Calculated properties

[HSE06] monoclinic V2NiSi2 (001) surface (C2/m), film thickness 22.8 Å (remark: doubtful: it includes the strain energy of another functional's geometry): surface energy = 2.72 J/m2